Calculated properties

| formula | case | method | remark | shortest nonbonded O···Ti distance between adsorbate O and surface Ti [angstrom] |
|---|---|---|---|---|
| tricarbonyl(2,3-dimethylbutadiene)ruthenium adsorbed on TiN(111), with a full layer of O in the places of the next N | associative (non-dissociative) adsorption at 1.08 nm⁻² | r2SCAN+rVV10 | an idealized termination | 3.45 |